PBEsol gives In2Ga6P6SbAs (P1) a calculated band gap of 0.62 eV.
PBE gives the (010) face of ordered Hf0.5Ti0.5Si (P21/m) (7.4 Å film) a workfunction of 3.80 eV.
HSE06@PBE predicts that the (001) face of rock-salt ZnO (19.2 Å film) has a calculated direct band gap of 3.801 eV. As measured, bulk ZnO (P63mc) has a band gap of 3.2 eV (bulk).
HSE06@PBE gives the (110) surface of rock-salt LiCl (Fm-3m) (9.0 Å film) a calculated band gap of 6.27 eV. Experimentally, bulk LiCl (NaCl structure, Fm-3m) has a band gap of 9.5 eV (approximate value).